Simulation summary

aqueous reaction of the HF2⁻ ion with Ti(OH)3-NH2 (a model cluster for the oxidised surface of titanium nitride) that breaks the Ti–N bond, 3 additional explicit waters, etchant concentration 1 mol/L, via initial coordination of the entering group to the metal by ωB97M-V/SMD//B3LYP-D4 (remark: this method missed its lab check; includes the metal's uptake of water; the metal may hold too few waters) → ΔE_el(separated reactants → product complex) -132.7 kJ mol⁻¹
aqueous cleavage of the B-O bond of B(OH)2-OSi(OH)3 (a cluster model of borosilicate glass) by water (helped by ethylenediamine), associative pathway, 3 additional explicit waters, etchant concentration 1 mol/L by ωB97M-V/SMD//B3LYP-D4 (remark: this method missed its lab check) → ΔE_el(separated reactants → product complex) -83.1 kJ mol⁻¹
Ga–O bond cleavage in Ga(OH)2(H2O)-OGa(OH)2(H2O) (a cluster model of Ga2O3) by aqueous NH2OH attacking through its O atom, 3 additional explicit waters, etchant concentration 1 mol/L, via initial coordination of the entering group to the metal by ωB97M-V/SMD//B3LYP-D4 (remark: this method missed its lab check; includes the metal's uptake of water; the metal may hold too few waters; forms with a further bridge, which can be much lower, were left out) → ΔE_el(separated reactants → product complex) -77.0 kJ mol⁻¹
scission of the Si-N bond of Si(NH2)3-NHSiH3 (a Si3N4 model cluster) by H2PO4⁻ in aqueous solution, associative pathway, 3 additional explicit waters, etchant concentration 1 mol/L by ωB97M-V/SMD//B3LYP-D4 (remark: this method missed its lab check) → ΔE_el(separated reactants → product complex) -84.9 kJ mol⁻¹
the aqueous cleavage of the Si-N bond of Si(NH2)2F-NHSiH3 (a cluster model of silicon nitride) by HF, 3 further explicit waters, etchant at 1 mol/L, associative path by ωB97M-V/SMD//B3LYP-D4 (remark: this method missed its lab check) → ΔE_el(separated reactants → product complex) -188.1 kJ mol⁻¹
aqueous cleavage of the Sn-O bond of Sn(OH)3-OGa(OH)2(H2O) (a cluster model of an oxide of In, Ga, Zn or Sn, such as IGZO or ITO) by HCl, 3 extra explicit H2O, [preassociated etchant] = 1 M, via initial coordination of the entering group to the metal by ωB97M-V/SMD//B3LYP-D4 (remark: this method missed its lab check; includes the metal's uptake of water; the metal may hold too few waters; forms with a further bridge, which can be much lower, were left out) → ΔE_el(separated reactants → product complex) -146.2 kJ mol⁻¹
aqueous cleavage of the Si-O bond of Si(OH)3-OB(OH)3⁻ (a cluster model of borosilicate glass) by water, in neat water with 3 additional explicit waters, associative route by ωB97M-V/SMD//B3LYP-D4 (remark: this method missed its lab check) → ΔE_el(separated reactants → product complex) -51.7 kJ mol⁻¹
aqueous cleavage of the Ge-Ge bond of Ge(GeH3)(OH)2-GeH3 (a cluster model of germanium) by HF with acetic acid, 3 more waters included explicitly, 1 mol dm⁻³ etchant with its components already associated, proceeds associatively by ωB97M-V/SMD//B3LYP-D4 (remark: this method missed its lab check) → ΔE_el(separated reactants → product complex) -65.4 kJ mol⁻¹
H3O⁺-assisted cleavage of the Si–O bond by HF in water for the Si(OSiH3)3-OSiH3 cluster model of SiO2, 3 more waters included explicitly, 1 mol dm⁻³ etchant with its components already associated, proceeds associatively by ωB97M-V/SMD//B3LYP-D4 (remark: this method missed its lab check) → ΔE_el(separated reactants → product complex) -49.7 kJ mol⁻¹
HF2⁻ attack on a GeCl2(OH)-OGeH3 cluster representing GeO2 with Ge–O bond rupture in aqueous medium, associative pathway, 3 additional explicit waters, etchant concentration 1 mol/L by ωB97M-V/SMD//B3LYP-D4 (remark: this method missed its lab check) → ΔE_el(separated reactants → product complex) -79.9 kJ mol⁻¹
aqueous cleavage of the Si-Si bond of Si(OH)-Si under the dimer of a nine-atom cage cut from Si(100) and capped with H (a cluster model of silicon) by HF, associative pathway, 3 additional explicit waters, etchant concentration 1 mol/L by ωB97M-V/SMD//B3LYP-D4 (remark: this method missed its lab check) → ΔE_el(separated reactants → product complex) -134.3 kJ mol⁻¹
breaking of the Si-Sn bond in a cluster model of SiGeSn, SiF3-SnH3, on reaction with F⁻ in the aqueous phase, associative pathway, 3 additional explicit waters, etchant concentration 1 mol/L by ωB97M-V/SMD//B3LYP-D4 (remark: this method missed its lab check) → ΔE_el(separated reactants → product complex) -176.9 kJ mol⁻¹
Si-H bond breaking in SiH3-H (etch species: OH⁻, solvent: water), associative pathway, 3 additional explicit waters, etchant concentration 1 mol/L by ωB97M-V/SMD//B3LYP-D4 (remark: this method missed its lab check) → ΔE_el(separated reactants → product complex) -94.4 kJ mol⁻¹
the aqueous cleavage of the Si-Si bond of SiH(OSiH3)2-SiH3 (a cluster model of silicon's native oxide) by HF, 3 further explicit waters, etchant at 1 mol/L, associative path by ωB97M-V/SMD//B3LYP-D4 (remark: this method missed its lab check) → ΔE_el(separated reactants → product complex) -153.1 kJ mol⁻¹
aqueous reaction of the HF2⁻ ion with Sn(OH)3-NHSn(OH)3 (a model cluster for the oxidised surface of tin nitride) that breaks the Sn–N bond, 3 additional explicit waters, etchant concentration 1 mol/L, via initial coordination of the entering group to the metal by ωB97M-V/SMD//B3LYP-D4 (remark: this method missed its lab check; includes the metal's uptake of water; the metal may hold too few waters; forms with a further bridge, which can be much lower, were left out) → ΔE_el(separated reactants → product complex) -231.8 kJ mol⁻¹
aqueous-phase HF attack that cleaves the Al–O bond of the Al-silicate model cluster Al(OH)2(H2O)-OSi(OH)3, 3 additional explicit waters, etchant concentration 1 mol/L, via initial coordination of the entering group to the metal by ωB97M-V/SMD//B3LYP-D4 (remark: this method missed its lab check; includes the metal's uptake of water; the metal may hold too few waters; forms with a further bridge, which can be much lower, were left out) → ΔE_el(separated reactants → product complex) -97.6 kJ mol⁻¹
aqueous GeCl(OH)2-OGeH3 + H2O2 reaction (Ge–O cleaved, etchant O–O bond preserved, GeO2 cluster model), associative pathway, 3 additional explicit waters, etchant concentration 1 mol/L by ωB97M-V/SMD//B3LYP-D4 (remark: this method missed its lab check) → ΔE_el(separated reactants → product complex) -19.2 kJ mol⁻¹
aqueous cleavage of the Si-O bond of SiF2-O in the ring SiF2O(SiH2O)2 (a cluster model of strained SiO2) by acid hydrolysis with H3O⁺, associative pathway, 3 additional explicit waters, etchant concentration 1 mol/L by ωB97M-V/SMD//B3LYP-D4 (remark: this method missed its lab check; probably too high, as the hydronium must stay beside the bond) → ΔE_el(separated reactants → product complex) -27.0 kJ mol⁻¹
aqueous-phase H3PO4 attack that cleaves the Hf–O bond of the Hf-silicate model cluster Hf(OH)3-OSi(OH)3, 3 additional explicit waters, etchant concentration 1 mol/L, via initial coordination of the entering group to the metal by ωB97M-V/SMD//B3LYP-D4 (remark: this method missed its lab check; includes the metal's uptake of water; the metal may hold too few waters; forms with a further bridge, which can be much lower, were left out) → ΔE_el(separated reactants → product complex) -147.5 kJ mol⁻¹
H3PO4-induced splitting of VO(OH)2-OVO(OH)2 (V2O5 model cluster) at its V–O bond under aqueous conditions, 3 additional explicit waters, etchant concentration 1 mol/L, via initial coordination of the entering group to the metal by ωB97M-V/SMD//B3LYP-D4 (remark: this method missed its lab check; includes the metal's uptake of water; the metal may hold too few waters; forms with a further bridge, which can be much lower, were left out) → ΔE_el(separated reactants → product complex) -44.8 kJ mol⁻¹
OH⁻ attack on a SiH(OH)2-GeH3 cluster representing SiGe with Si–Ge bond rupture in aqueous medium, associative pathway, 3 additional explicit waters, etchant concentration 1 mol/L by ωB97M-V/SMD//B3LYP-D4 (remark: this method missed its lab check) → ΔE_el(separated reactants → product complex) -171.8 kJ mol⁻¹
Si-O acid hydrolysis of SiF3-OH by H3O⁺(aq), associative pathway, 3 additional explicit waters, etchant concentration 1 mol/L by ωB97M-V/SMD//B3LYP-D4 (remark: this method missed its lab check; probably too high, as the hydronium must stay beside the bond) → ΔE_el(separated reactants → product complex) -28.8 kJ mol⁻¹
cleavage of the Ge-H bond in Ge(GeH3)(OH)2-H (Ge cluster model) by aqueous OH⁻, associative pathway, 3 additional explicit waters, etchant concentration 1 mol/L by ωB97M-V/SMD//B3LYP-D4 (remark: this method missed its lab check) → ΔE_el(separated reactants → product complex) -56.8 kJ mol⁻¹
the aqueous cleavage of the Si-H bond of Si(OSiH3)3-H (a cluster model of silicon's native oxide) by OH⁻ with N(CH3)4⁺, 3 further explicit waters, etchant at 1 mol/L, its parts already together, associative path by ωB97M-V/SMD//B3LYP-D4 (remark: this method missed its lab check) → ΔE_el(separated reactants → product complex) -155.0 kJ mol⁻¹
aqueous cleavage of the Si-Sb bond of SiH2(OH)-SbH2 (a cluster model of antimony-doped silicon) by HF, associative pathway, 3 additional explicit waters, etchant concentration 1 mol/L by ωB97M-V/SMD//B3LYP-D4 (remark: this method missed its lab check) → ΔE_el(separated reactants → product complex) -113.6 kJ mol⁻¹
the aqueous cleavage of the Ge-Ge bond of GeH2F-GeH3 (a cluster model of germanium) by water, 3 further explicit waters, in pure water, associative path by ωB97M-V/SMD//B3LYP-D4 (remark: this method missed its lab check) → ΔE_el(separated reactants → product complex) -21.8 kJ mol⁻¹
the aqueous cleavage of the Si-N bond of Si(NH2)2F-NHSiH3 (a cluster model of silicon nitride) by HF with acetic acid, 3 further explicit waters, etchant at 1 mol/L, its parts already together, associative path by ωB97M-V/SMD//B3LYP-D4 (remark: this method missed its lab check) → ΔE_el(separated reactants → product complex) -175.4 kJ mol⁻¹
aqueous cleavage of the Si-N bond of SiF2-NH in the ring SiF2NH(SiH2NH)2 (a cluster model of silicon nitride) by HF with H3O⁺, 3 more waters included explicitly, 1 mol dm⁻³ etchant with its components already associated, proceeds associatively by ωB97M-V/SMD//B3LYP-D4 (remark: this method missed its lab check) → ΔE_el(separated reactants → product complex) -174.4 kJ mol⁻¹
H3O⁺-assisted cleavage of the Y–O bond by HF in water for the Y(OH)2(H2O)-OY(OH)2(H2O) cluster model of Y2O3, 3 extra explicit H2O, [preassociated etchant] = 1 M, via initial coordination of the entering group to the metal by ωB97M-V/SMD//B3LYP-D4 (remark: this method missed its lab check; includes the metal's uptake of water; the metal may hold too few waters; forms with a further bridge, which can be much lower, were left out) → ΔE_el(separated reactants → product complex) -265.6 kJ mol⁻¹
the aqueous cleavage of the Si-N bond of Si(NHSiH3)3-NH2 (a cluster model of silicon nitride) by H2SO4, 3 further explicit waters, etchant at 1 mol/L, its parts already together, associative path by ωB97M-V/SMD//B3LYP-D4 (remark: this method missed its lab check) → ΔE_el(separated reactants → product complex) -155.4 kJ mol⁻¹
the aqueous cleavage of the Si-Si bond of Si(OH)3-SiH3 (a cluster model of silicon) by F⁻, 3 further explicit waters, etchant at 1 mol/L, associative path by ωB97M-V/SMD//B3LYP-D4 (remark: this method missed its lab check) → ΔE_el(separated reactants → product complex) -148.4 kJ mol⁻¹
the aqueous cleavage of the Si-N bond of Si(NH2)2F-NHSiH3 (a cluster model of silicon nitride) by F⁻, 6 further explicit waters, etchant at 1 mol/L, associative path by ωB97M-V/SMD//B3LYP-D4 (remark: this method missed its lab check) → ΔE_el(separated reactants → product complex) -90.1 kJ mol⁻¹